Relaxed structures from a DFT study of Si on Sb's site at the Ga core of the 90° Shockley partial in GaSb (F-43m)

They can include metastable forms and reference structures, such as a clean host or a free molecule. Learned potentials proposed many of the starting structures, and made any amorphous part.

The defect in the dipole's cell (Ga288Sb287Si, charge -1), relaxed in r2SCAN:
576
Lattice="21.2393 -21.3152 0.0118 23.7565 21.3152 -0.032 0 0 17.3492" pbc="T T T"
Sb 22.116 -18.211 0.027
Ga 24.587 -17.305 0.03
Sb 16.944 -14.672 0.012
Sb 24.48 -14.649 0.018
Ga 19.454 -13.771 0.017
Ga 26.943 -13.709 0.013
Sb 11.87 -11.131 0.021
Sb 19.43 -11.106 0.012
Sb 26.918 -11.068 0.005
Ga 21.941 -10.217 0.009
Sb 21.982 -7.557 0.006
Sb 29.431 -7.548 -0.005
Ga 16.978 -6.673 0.001
Ga 24.489 -6.657 0.003
Ga 31.926 -6.696 0.009
Ga 9.321 -6.619 0.023
Sb 31.995 -4.056 0.018
Sb 39.232 -4.123 -0.003
Sb 24.609 -4 0.003
Sb 9.245 -3.944 0.032
Ga 4.161 -3.104 0.03
Ga 19.667 -3.116 -0.004
Ga 27.117 -3.09 -0.003
Sb 20.003 -0.469 -0.006
Sb 27.399 -0.439 -0.003
Ga 22.52 0.454 -0.009
Ga 15.582 0.935 0.019
Sb 38.298 2.998 -0.012
Sb 8.259 3.125 0.005
Sb 22.832 3.101 -0.006
Sb 30.38 3.096 0.006
Ga 32.985 3.917 0.044
Ga 25.36 4.009 0.001
Ga 40.79 3.979 -0.018
Sb 18.029 6.626 -0.01
Sb 33.055 6.606 0.024
Sb 25.489 6.667 -0.002
Ga 20.514 7.53 -0.011
Ga 35.6 7.477 -0.009
Ga 28.012 7.554 0.006
Sb 20.56 10.182 -0.007
Sb 28.06 10.219 0
Ga 15.614 11.048 0.015
Ga 23.049 11.091 -0.01
Ga 30.58 11.104 0.012
Sb 15.591 13.676 0.047
Sb 23.025 13.748 -0.012
Sb 30.566 13.778 0
Ga 18.063 14.564 -0.01
Ga 25.517 14.649 -0.01
Sb 25.424 17.307 -0.013
Ga 20.419 18.167 -0.016
Ga 34.487 -3.235 0.088
Sb 3.81 -0.446 0.132
Ga 1.265 0.45 0.057
Ga 8.73 0.469 0.125
Sb 34.913 -0.64 0.26
Ga 11.964 0.746 1.856
Sb 13.217 -3.901 2.036
Sb 37.565 -0.594 1.98
Ga 14.383 4.044 1.992
Sb 30.628 -11.07 2.147
Ga 13.166 -6.594 2.111
Ga 38.032 -3.182 2.15
Ga 15.824 -3.082 2.118
Sb 31.061 -0.483 2.114
Ga 42.53 0.455 2.14
Sb 19.078 3.106 2.121
Sb 11.828 3.335 2.086
Ga 7.023 4.073 2.15
Sb 14.333 6.686 2.145
Ga 9.405 7.621 2.103
Sb 21.672 17.277 2.15
Sb 18.362 -18.211 2.174
Ga 20.85 -17.305 2.188
Sb 20.736 -14.651 2.182
Sb 28.184 -14.605 2.166
Ga 15.634 -13.825 2.183
Ga 23.228 -13.759 2.182
Sb 15.641 -11.13 2.176
Sb 23.194 -11.104 2.175
Ga 33.134 -10.265 2.155
Ga 10.615 -10.192 2.194
Ga 18.164 -10.228 2.184
Ga 25.683 -10.199 2.176
Sb 18.21 -7.551 2.187
Sb 33.13 -7.642 2.159
Sb 10.628 -7.49 2.188
Sb 25.716 -7.549 2.17
Ga 35.601 -6.765 2.238
Ga 20.739 -6.67 2.177
Ga 28.211 -6.661 2.161
Sb 5.472 -3.963 2.205
Sb 20.865 -4.007 2.183
Sb 28.31 -4.01 2.16
Ga 23.394 -3.101 2.173
Ga 30.806 -3.137 2.172
Ga 7.979 -3.015 2.238
Sb 16.257 -0.428 2.168
Sb 23.674 -0.448 2.183
Ga 18.818 0.459 2.159
Ga 26.198 0.473 2.163
Sb 34.257 2.96 2.22
Sb 4.595 3.106 2.188
Sb 26.592 3.113 2.173
Ga 36.902 3.81 2.154
Ga 21.595 3.989 2.15
Ga 29.16 3.989 2.189
Sb 36.867 6.531 2.153
Sb 21.742 6.644 2.158
Sb 29.268 6.657 2.178
Ga 16.821 7.535 2.151
Ga 31.818 7.505 2.206
Ga 24.245 7.554 2.164
Sb 16.847 10.169 2.174
Sb 24.298 10.214 2.162
Sb 31.854 10.198 2.182
Ga 19.326 11.066 2.164
Ga 26.804 11.115 2.166
Sb 19.299 13.71 2.165
Sb 26.793 13.779 2.163
Ga 21.768 14.626 2.156
Ga 29.301 14.685 2.171
Ga 24.136 18.188 2.152
Sb 23.799 20.847 2.167
Sb 35.588 -4.137 2.294
Ga 5.124 0.469 2.273
Sb 7.735 -0.344 2.443
Ga 33.597 0.334 2.354
Sb 12.648 -0.446 4.106
Ga 38.753 0.426 4.169
Sb 16.961 -14.666 4.347
Ga 26.947 -13.756 4.35
Sb 19.442 -11.109 4.346
Sb 26.904 -11.112 4.341
Ga 14.387 -10.186 4.337
Ga 21.95 -10.22 4.344
Ga 29.385 -10.233 4.324
Sb 21.992 -7.561 4.339
Sb 29.387 -7.604 4.33
Sb 14.409 -7.488 4.318
Ga 31.89 -6.828 4.325
Ga 24.495 -6.657 4.338
Ga 16.95 -6.616 4.345
Sb 31.897 -4.215 4.317
Sb 39.229 -4.065 4.333
Sb 24.618 -4.002 4.334
Sb 17.035 -3.933 4.349
Ga 12.036 -3.066 4.263
Ga 19.613 -3.094 4.34
Ga 27.125 -3.1 4.328
Sb 41.312 -0.469 4.278
Sb 27.393 -0.448 4.322
Ga 29.899 0.43 4.274
Ga 1.261 0.458 4.342
Sb 15.409 3.145 4.266
Sb 22.819 3.101 4.323
Sb 38.314 3.065 4.312
Ga 17.919 3.975 4.32
Ga 25.352 4.009 4.331
Ga 40.824 3.986 4.31
Ga 10.625 4.198 4.314
Sb 18.021 6.627 4.323
Sb 25.492 6.671 4.332
Sb 10.634 6.806 4.281
Ga 20.511 7.523 4.327
Ga 35.619 7.479 4.33
Ga 13.135 7.591 4.313
Ga 28.017 7.567 4.337
Sb 13.127 10.217 4.326
Sb 20.559 10.173 4.327
Sb 28.075 10.238 4.333
Ga 15.623 11.044 4.342
Ga 23.043 11.089 4.33
Ga 30.6 11.139 4.339
Sb 23.019 13.744 4.326
Sb 30.612 13.826 4.335
Ga 18.063 14.606 4.33
Ga 25.506 14.643 4.327
Sb 25.403 17.298 4.324
Ga 20.429 18.193 4.312
Sb 22.114 -18.207 4.358
Ga 24.588 -17.304 4.366
Sb 24.471 -14.654 4.352
Ga 19.468 -13.772 4.35
Sb 11.875 -11.13 4.357
Ga 9.381 -6.532 4.369
Sb 9.386 -3.819 4.38
Ga 4.127 -3.11 4.36
Sb 3.781 -0.45 4.367
Sb 19.911 -0.443 4.39
Ga 15.146 0.505 4.38
Ga 22.469 0.455 4.361
Sb 30.421 3.057 4.354
Sb 8.191 3.242 4.358
Ga 33.061 3.855 4.414
Sb 33.082 6.564 4.384
Sb 15.609 13.67 4.366
Ga 34.321 -3.284 4.47
Ga 8.797 0.683 4.746
Sb 33.843 -0.686 4.906
Ga 11.036 0.682 5.839
Sb 31.235 -0.647 6.278
Sb 37.74 -0.494 6.404
Sb 11.806 3.176 6.41
Sb 18.352 -18.213 6.524
Ga 20.845 -17.315 6.53
Sb 20.732 -14.656 6.525
Sb 28.175 -14.599 6.538
Ga 15.693 -13.765 6.517
Ga 23.226 -13.768 6.525
Sb 15.67 -11.09 6.503
Sb 23.19 -11.11 6.517
Sb 30.625 -11.068 6.499
Ga 10.618 -10.192 6.526
Ga 18.188 -10.204 6.509
Ga 25.679 -10.211 6.509
Ga 33.125 -10.242 6.51
Sb 25.709 -7.561 6.508
Sb 33.121 -7.616 6.519
Sb 10.63 -7.493 6.534
Sb 18.229 -7.537 6.498
Ga 35.614 -6.795 6.545
Ga 20.755 -6.661 6.504
Ga 28.203 -6.686 6.502
Ga 13.165 -6.584 6.51
Sb 5.429 -4.002 6.521
Sb 20.882 -4.002 6.493
Sb 28.282 -4.044 6.502
Sb 13.215 -3.889 6.513
Ga 30.781 -3.245 6.475
Ga 37.983 -3.161 6.483
Ga 7.918 -3.052 6.535
Ga 23.412 -3.098 6.501
Ga 15.804 -3.015 6.549
Sb 23.737 -0.45 6.5
Ga 26.262 0.473 6.506
Ga 42.534 0.452 6.458
Sb 4.577 3.119 6.532
Sb 19.104 3.086 6.501
Sb 26.599 3.119 6.498
Ga 14.288 4.041 6.474
Ga 21.615 3.984 6.496
Ga 29.16 3.995 6.492
Ga 37.035 3.958 6.517
Sb 21.741 6.642 6.497
Sb 36.941 6.633 6.501
Sb 14.32 6.682 6.486
Sb 29.269 6.662 6.503
Ga 16.817 7.525 6.493
Ga 24.243 7.548 6.498
Ga 31.813 7.527 6.519
Ga 9.405 7.619 6.473
Sb 16.846 10.161 6.505
Sb 24.294 10.206 6.497
Sb 31.852 10.212 6.507
Ga 19.328 11.061 6.491
Ga 26.797 11.101 6.499
Sb 19.308 13.705 6.483
Sb 26.775 13.761 6.496
Ga 21.773 14.64 6.492
Ga 29.277 14.655 6.496
Sb 21.676 17.295 6.485
Ga 24.144 18.205 6.494
Sb 23.841 20.868 6.494
Sb 35.584 -4.171 6.588
Sb 7.333 -0.433 6.646
Ga 18.658 0.449 6.574
Ga 4.854 0.458 6.585
Sb 34.512 3.033 6.59
Ga 7.017 4.081 6.551
Sb 16.052 -0.351 6.714
Ga 35.276 0.451 6.807
Sb 11.041 -0.419 8.293
Sb 39.229 -4.099 8.63
Ga 11.707 -3.018 8.578
Sb 27.585 -0.447 8.606
Ga 30.197 0.446 8.598
Ga 38.892 0.393 8.6
Sb 30.468 3.098 8.636
Ga 10.668 4.115 8.596
Sb 10.636 6.74 8.626
Ga 18.068 14.578 8.644
Sb 22.106 -18.209 8.709
Ga 24.578 -17.304 8.711
Sb 16.962 -14.658 8.695
Sb 24.476 -14.647 8.698
Ga 19.468 -13.762 8.695
Ga 26.94 -13.708 8.695
Sb 11.879 -11.115 8.699
Sb 19.44 -11.096 8.685
Sb 26.918 -11.066 8.684
Ga 14.402 -10.212 8.678
Ga 21.95 -10.21 8.685
Ga 29.405 -10.177 8.666
Sb 14.447 -7.531 8.654
Sb 21.993 -7.548 8.678
Sb 29.434 -7.538 8.675
Ga 16.984 -6.654 8.673
Ga 31.935 -6.69 8.689
Ga 9.302 -6.634 8.701
Ga 24.502 -6.649 8.679
Sb 9.212 -3.967 8.711
Sb 17.11 -3.99 8.661
Sb 24.632 -3.989 8.673
Sb 31.989 -4.043 8.686
Ga 4.153 -3.102 8.707
Ga 19.665 -3.113 8.67
Ga 27.15 -3.085 8.675
Sb 20.021 -0.467 8.652
Sb 41.401 -0.472 8.652
Ga 1.252 0.452 8.74
Ga 22.541 0.452 8.658
Sb 38.332 3.033 8.685
Sb 8.257 3.119 8.684
Sb 22.841 3.101 8.665
Sb 15.505 3.246 8.677
Ga 33.077 3.905 8.705
Ga 25.365 4.008 8.665
Ga 40.825 3.991 8.678
Ga 17.985 4.061 8.667
Sb 33.089 6.601 8.676
Sb 18.058 6.69 8.669
Sb 25.487 6.666 8.668
Ga 28.01 7.549 8.669
Ga 35.626 7.5 8.672
Ga 13.12 7.585 8.656
Ga 20.544 7.563 8.665
Sb 13.12 10.209 8.663
Sb 20.574 10.206 8.664
Sb 28.055 10.213 8.669
Ga 15.62 11.033 8.675
Ga 23.059 11.108 8.665
Ga 30.573 11.099 8.674
Sb 15.605 13.658 8.694
Sb 23.029 13.761 8.662
Sb 30.552 13.767 8.67
Ga 25.518 14.657 8.667
Sb 25.42 17.312 8.664
Ga 20.423 18.18 8.654
Ga 34.499 -3.268 8.81
Sb 3.79 -0.446 8.808
Ga 8.573 0.44 8.799
Ga 14.926 0.689 8.988
Sb 35.007 -0.68 9.211
Ga 12.66 0.682 10.046
Sb 37.601 -0.669 10.649
Sb 13.233 -3.865 10.694
Sb 11.871 3.171 10.722
Sb 28.182 -14.61 10.845
Sb 30.621 -11.069 10.829
Ga 33.12 -10.254 10.848
Sb 25.73 -7.536 10.849
Ga 20.749 -6.667 10.849
Ga 13.174 -6.56 10.781
Ga 28.226 -6.639 10.845
Sb 20.887 -4.005 10.847
Sb 28.342 -3.986 10.848
Ga 38.019 -3.279 10.815
Ga 23.42 -3.095 10.843
Ga 15.86 -3.048 10.805
Sb 23.777 -0.448 10.814
Ga 18.911 0.451 10.841
Ga 26.336 0.46 10.792
Ga 42.529 0.451 10.848
Sb 19.141 3.103 10.833
Sb 26.617 3.113 10.824
Ga 21.637 4.002 10.836
Ga 29.182 3.976 10.824
Ga 7.022 4.065 10.822
Ga 14.281 4.163 10.821
Sb 36.877 6.54 10.837
Sb 21.754 6.656 10.835
Sb 29.279 6.651 10.827
Sb 14.347 6.77 10.841
Ga 31.821 7.525 10.845
Ga 9.402 7.621 10.784
Ga 16.847 7.561 10.844
Ga 24.254 7.561 10.837
Sb 16.858 10.188 10.848
Sb 24.301 10.219 10.836
Sb 31.857 10.214 10.838
Ga 19.336 11.08 10.832
Ga 26.806 11.115 10.838
Sb 19.304 13.72 10.824
Sb 26.789 13.777 10.838
Ga 21.772 14.634 10.831
Ga 29.296 14.679 10.846
Sb 21.671 17.284 10.823
Ga 24.135 18.194 10.831
Sb 18.362 -18.215 10.878
Ga 20.849 -17.305 10.879
Sb 20.736 -14.649 10.866
Ga 15.641 -13.819 10.865
Ga 23.228 -13.755 10.864
Sb 15.647 -11.125 10.855
Sb 23.198 -11.098 10.854
Ga 10.621 -10.18 10.871
Ga 18.17 -10.224 10.857
Ga 25.688 -10.188 10.855
Sb 33.116 -7.628 10.857
Sb 10.637 -7.478 10.861
Sb 18.22 -7.549 10.854
Ga 35.616 -6.854 10.896
Sb 5.462 -3.971 10.882
Ga 30.85 -3.121 10.871
Ga 7.966 -3.027 10.924
Sb 31.195 -0.474 10.87
Sb 16.422 -0.432 10.853
Sb 34.262 3.025 10.931
Sb 4.591 3.106 10.866
Ga 36.913 3.82 10.852
Sb 23.804 20.853 10.863
Sb 35.602 -4.251 10.969
Ga 5.087 0.465 10.963
Sb 7.672 -0.363 11.134
Ga 33.686 0.419 11.207
Sb 12.701 -0.37 12.572
Ga 12.084 -2.968 12.915
Ga 10.672 4.143 12.914
Sb 10.648 6.765 12.931
Sb 22.123 -18.206 13.043
Ga 24.594 -17.297 13.044
Sb 16.939 -14.694 13.03
Sb 24.48 -14.645 13.032
Ga 19.45 -13.784 13.032
Ga 26.955 -13.739 13.024
Sb 11.877 -11.128 13.034
Sb 19.435 -11.118 13.022
Sb 26.921 -11.088 13.018
Ga 14.385 -10.181 13.012
Ga 21.945 -10.221 13.022
Ga 29.402 -10.188 13.002
Sb 21.995 -7.56 13.015
Sb 14.413 -7.481 12.985
Sb 29.427 -7.548 13.013
Ga 31.923 -6.705 13.024
Ga 16.961 -6.632 13.018
Ga 24.501 -6.648 13.016
Ga 9.393 -6.511 13.038
Sb 31.992 -4.068 13.04
Sb 39.244 -4.103 13.003
Sb 17.063 -3.959 13.012
Sb 24.638 -3.992 13.012
Sb 9.425 -3.796 13.044
Ga 4.128 -3.115 13.041
Ga 19.64 -3.104 13.009
Ga 27.15 -3.083 13.017
Sb 20.049 -0.462 13.024
Sb 41.272 -0.483 12.966
Sb 27.458 -0.434 13.01
Ga 38.666 0.326 12.985
Ga 1.273 0.456 13.042
Ga 15.191 0.475 12.983
Ga 22.576 0.455 13.002
Ga 29.984 0.468 13.019
Sb 38.264 2.992 13.013
Sb 15.425 3.133 12.982
Sb 22.846 3.108 13.008
Sb 30.4 3.106 13.023
Sb 8.213 3.236 13.023
Ga 17.922 3.982 12.998
Ga 25.376 4.009 13
Ga 40.777 3.953 13.006
Sb 18.029 6.636 13.012
Sb 33.058 6.637 13.038
Sb 25.504 6.672 12.999
Ga 20.517 7.531 13.003
Ga 35.613 7.48 13.011
Ga 13.13 7.602 13.017
Ga 28.03 7.563 12.998
Sb 13.122 10.223 13.015
Sb 20.56 10.182 13.001
Sb 28.083 10.236 13.001
Ga 15.627 11.029 13.027
Ga 23.046 11.091 13.005
Ga 30.607 11.143 13.007
Sb 23.018 13.745 13.002
Sb 30.623 13.833 13.005
Ga 18.069 14.579 12.999
Ga 25.506 14.642 13.004
Sb 25.401 17.298 13.002
Ga 20.429 18.189 12.99
Ga 34.464 -3.204 13.124
Sb 3.796 -0.453 13.078
Ga 32.99 3.963 13.079
Sb 15.615 13.645 13.051
Sb 34.99 -0.632 13.263
Ga 8.791 0.669 13.397
Ga 11.106 0.767 14.336
Ga 42.517 0.432 15.134
Sb 11.855 3.215 15.062
Ga 9.416 7.603 15.118
Sb 18.346 -18.228 15.199
Ga 20.839 -17.318 15.206
Sb 20.73 -14.659 15.201
Sb 28.183 -14.599 15.207
Ga 15.627 -13.828 15.19
Ga 23.224 -13.762 15.2
Sb 15.64 -11.134 15.174
Sb 23.194 -11.103 15.192
Sb 30.628 -11.079 15.162
Ga 10.62 -10.185 15.201
Ga 18.164 -10.237 15.186
Ga 25.685 -10.193 15.183
Ga 33.118 -10.236 15.188
Sb 18.218 -7.564 15.175
Sb 33.118 -7.612 15.194
Sb 10.639 -7.482 15.202
Sb 25.724 -7.54 15.184
Ga 35.613 -6.814 15.227
Ga 20.745 -6.677 15.18
Ga 13.172 -6.566 15.174
Ga 28.221 -6.642 15.181
Sb 5.447 -4 15.196
Sb 20.881 -4.015 15.17
Sb 28.334 -3.991 15.19
Sb 13.224 -3.866 15.17
Ga 38.042 -3.217 15.176
Ga 7.947 -3.061 15.196
Ga 15.832 -3.073 15.216
Ga 23.41 -3.104 15.174
Ga 30.837 -3.111 15.2
Sb 37.57 -0.63 15.182
Sb 23.735 -0.454 15.181
Sb 31.165 -0.471 15.196
Sb 16.247 -0.417 15.22
Ga 18.816 0.462 15.176
Ga 26.243 0.477 15.168
Sb 34.237 2.978 15.236
Sb 4.594 3.118 15.205
Sb 19.086 3.109 15.195
Sb 26.592 3.122 15.179
Ga 36.877 3.795 15.19
Ga 21.606 3.989 15.177
Ga 29.143 4.013 15.185
Ga 7.032 4.082 15.206
Sb 36.866 6.521 15.176
Sb 14.329 6.635 15.159
Sb 21.748 6.645 15.171
Sb 29.263 6.677 15.181
Ga 16.807 7.526 15.183
Ga 24.253 7.545 15.171
Ga 31.803 7.547 15.205
Sb 16.844 10.163 15.196
Sb 24.298 10.204 15.171
Sb 31.85 10.229 15.187
Ga 19.325 11.058 15.171
Ga 26.804 11.098 15.172
Sb 19.302 13.7 15.168
Sb 26.783 13.76 15.169
Ga 21.767 14.634 15.17
Ga 29.289 14.655 15.17
Sb 21.673 17.287 15.163
Ga 24.139 18.2 15.172
Sb 23.83 20.863 15.177
Sb 35.62 -4.208 15.262
Ga 4.917 0.464 15.283
Ga 14.382 3.973 15.259
Sb 7.421 -0.435 15.358
Ga 33.729 0.322 15.361
Sb 11.327 -0.354 16.922
Ga 10.65 4.137 17.219
Ga 14.39 -10.224 17.346
Ga 29.406 -10.188 17.331
Sb 14.439 -7.538 17.321
Sb 17.115 -4.007 17.343
Ga 11.755 -3.005 17.272
Sb 41.374 -0.491 17.317
Ga 38.862 0.367 17.269
Ga 29.914 0.465 17.302
Si 15.444 3.299 17.316
Ga 17.769 3.976 17.329
Sb 10.645 6.758 17.286
Ga 13.143 7.569 17.314
Sb 13.126 10.194 17.327
